First-principles data

Crystal	Symmetry	Method	Bulk elastic modulus [GPa]
HfSiC2	P3m1, No. 156	PBEsol	172